Formula  Space group  measured  Method  Result
Na7BaUP  P4/nmm  -  r²SCAN  mass per unit volume 2.54 g cm⁻³; formation energy with respect to competing phases 64 meV per atom; cohesive energy of the solid 2.08 eV/atom; DOS at the Fermi level 0.58 per eV per atom
SrCuAs  No. 194  -  GGA-PBE  mass per unit volume 5.49 g cm⁻³; cohesive energy of the solid 3.51 eV/atom; DOS at the Fermi level 0.04 per eV per atom
LuTaO4 (lutetium orthotantalate)  No. 13  LuTaO4 (phase not stated): density 9.75 g/cm³  GGA-PBE  mass per unit volume 9.14 g cm⁻³; formation energy with respect to competing phases -57 meV per atom; cohesive energy of the solid 7.35 eV/atom
K4(SO4)Te  No. 160  -  r2SCAN+rVV10  mass per unit volume 2.39 g cm⁻³; formation energy with respect to competing phases 63 meV per atom; cohesive energy of the solid 3.83 eV/atom